At the r²SCAN+rVV10 level, rhombohedral Au3AsS3 (R3c) shows a formation energy of -0.09 eV per atom.

At the r²SCAN+rVV10 level, orthorhombic magnesium germanium nitride (Pca21) shows a density of 4.45 g/cm³, an energy above competing phases of 15 meV/atom and a cohesive energy of 4.64 eV/atom. Experimentally, MgGeN2 (Pna21) has a density of 4.41 g/cm³ (X-ray density, X-ray powder diffraction).